Calculated properties

We ran DFT-r2SCAN on Hg substituting for In (11-fold site) in Pt2In3 (space group P-3m1) (1 in 18) and found that its density of electronic states g(E) within roughly 0.4 eV on either side of the Fermi level is 0.233 states/eV per atom.
We ran MS1 on Al6Nb4RhRu (space group P-3m1, #164) (remark: doubtful: the average over energy may be far from the value at the Fermi level itself, and can even change the other way) and found that its density of electronic states g(E) within roughly 0.4 eV on either side of the Fermi level is 0.580 states/eV per atom.
We ran DFT-HSE06 on N substituting for C (next to 2 Hf and 4 Zr) in Hf5Zr2C7 (space group I4/mmm) (7.14% N) and found that its density of electronic states g(E) within roughly 0.4 eV on either side of the Fermi level is 0.100 states/eV per atom.
When Ti6Rh7Al16 (space group Fm-3m) is calculated with BEEF-vdW, the density of electronic states g(E) within roughly 0.4 eV on either side of the Fermi level is 0.581 states/eV per atom.